amorphous Si-Ca-Y-O-N (cation ratio Si:Ca:Y = 72:17:11, N/(N+O) = 0.33) | r2SCAN+rVV10 (remark: a learned potential made the glass; this method failed its lab check; its conductivities tend to be low) | AF thermal conductivity at 100 K 0.400 W/m·K | AF thermal conductivity at 150 K 0.568 W/m·K | AF thermal conductivity at 200 K 0.686 W/m·K | AF thermal conductivity at 250 K 0.773 W/m·K | AF thermal conductivity at 400 K 0.926 W/m·K | AF thermal conductivity at 500 K 0.980 W/m·K
amorphous Co56Zr17B15Fe12 | r²SCAN (remark: a learned potential made the glass) | vibrational specific heat (harmonic, T = 500 K) 0.418 J/(g K) | vibrational specific heat (harmonic, T = 600 K) 0.424 J/(g K)
amorphous Si-Ca-O-N (cation ratio Si:Ca = 93:7, N/(N+O) = 0.51) | r2SCAN+rVV10 (remark: a learned potential made the glass) | vibrational specific heat (harmonic, T = 100 K) 0.208 J/(g K) | vibrational specific heat (harmonic, T = 150 K) 0.357 J/(g K) | vibrational specific heat (harmonic, T = 200 K) 0.491 J/(g K) | vibrational specific heat (harmonic, T = 250 K) 0.606 J/(g K) | vibrational specific heat (harmonic, T = 300 K) 0.704 J/(g K) | vibrational specific heat (harmonic, T = 400 K) 0.852 J/(g K)
amorphous InGaZnO (atomic ratio In:Ga:Zn:O = 14.3:14.3:14.3:57.1), F_i defect, mean over sites | r²SCAN (remark: the same calculation in HSE06 failed its lab check; a learned potential made the glass) | trap level Et − Ev (0/-) 0.34 eV
amorphous Ge–As–Se (24 at.% Ge, 39 at.% As and 37 at.% Se) | r2SCAN with HSE06's shift (remark: a learned potential made the glass; this method failed a lab check: Tauc gap, between like materials) | calculated E_Tauc 1.006 eV
amorphous SbSe (atomic ratio Sb:Se = 25:75) | r2SCAN+rVV10 (remark: a learned potential made the glass; this method failed its lab check; its conductivities tend to be low) | AF thermal conductivity at 600 K 0.152 W/m·K
amorphous Fe–Si–B (68 at.% Fe, 20 at.% Si and 12 at.% B) | r²SCAN (remark: a learned potential made the glass; some cells are partly ordered) | material density 6.75 g/cc
amorphous Zr80La20 oxide | r2SCAN+rVV10 (remark: a learned potential made the glass) | vibrational specific heat (harmonic, T = 500 K) 0.498 J/(g K) | vibrational specific heat (harmonic, T = 600 K) 0.513 J/(g K)
amorphous tin indium gallium oxide (Sn0.45In0.32Ga0.23O1.725) | r2SCAN+rVV10 (remark: a learned potential made the glass) | material density 6.44 g/cc
amorphous zinc indium gallium oxide (Zn0.66In0.21Ga0.13O1.17) | r2SCAN with HSE06's shift (remark: a learned potential made the glass) | RI at 633 nm 2.085
amorphous Si92N8 at 2.439 g/cm³ | r2SCAN+rVV10 (remark: a learned potential made the glass) | pressure (p) 1.8 GPa
amorphous As42Ge10Ga7Te41 | a learned potential | mass density ρm 5.116 g/cc | atom density 32.114 atoms/nm³ | MCN 2.863